First-principles data

## tetragonal calcium cobalt nitride (CaCoN) in P4/mmm, no. 123
r2SCAN shifted to the HSE06 gap results
refractive index at long wavelengths: 4.35
electronic permittivity: 19.0
refractive index at 589 nm: 3.74
birefringence at long wavelengths: 0.689
birefringence at 589 nm: 3.152
onset of direct absorption at 1 per μm: 0.76 eV

## monoclinic rubidium plutonium fluoride (Rb3PuF6) in P21/c, no. 14
r2SCAN shifted to the HSE06 gap results
refractive index at long wavelengths: 1.44
electronic permittivity: 2.08
refractive index at 589 nm: 1.45
birefringence at long wavelengths: 0.011
birefringence at 589 nm: 0.012
Abbe number: 73

## C5H5BBrF4N in C2/c
r2SCAN+rVV10 shifted to the HSE06 gap results
refractive index at long wavelengths: 1.63
electronic permittivity: 2.66
refractive index at 589 nm: 1.67
birefringence at long wavelengths: 0.346
birefringence at 589 nm: 0.387
Abbe number: 26

## triclinic lithium thorium tin chloride (Li2ThSnCl8) in P-1, no. 2
r2SCAN+rVV10 shifted to the HSE06 gap results
refractive index at long wavelengths: 1.84
electronic permittivity: 3.39
refractive index at 589 nm: 1.89
birefringence at long wavelengths: 0.101
birefringence at 589 nm: 0.117
Abbe number: 24

## hexagonal CsGeP in P63mc, no. 186
r2SCAN+rVV10 shifted to the HSE06 gap results
refractive index at long wavelengths: 3.01
electronic permittivity: 9.09
refractive index at 589 nm: 3.53
birefringence at long wavelengths: 0.209
birefringence at 589 nm: 0.533
onset of direct absorption at 1 per μm: 1.16 eV

## monoclinic RbLa(NH2)4 in C2/c, no. 15
r2SCAN shifted to the HSE06 gap results
refractive index at long wavelengths: 1.65
electronic permittivity: 2.72
refractive index at 589 nm: 1.68
birefringence at long wavelengths: 0.036
birefringence at 589 nm: 0.046
Abbe number: 31

## orthorhombic thallium plutonium fluoride (TlPu2F7) in Cmmm, no. 65
r2SCAN shifted to the HSE06 gap results
refractive index at long wavelengths: 1.59
electronic permittivity: 2.52
refractive index at 589 nm: 1.61
birefringence at long wavelengths: 0.018
birefringence at 589 nm: 0.023
Abbe number: 40

## orthorhombic bromine mononitrate in P212121, no. 19
r2SCAN+rVV10 shifted to the HSE06 gap results
refractive index at long wavelengths: 1.89
electronic permittivity: 3.58
refractive index at 589 nm: 1.95
birefringence at long wavelengths: 0.637
birefringence at 589 nm: 0.720
Abbe number: 20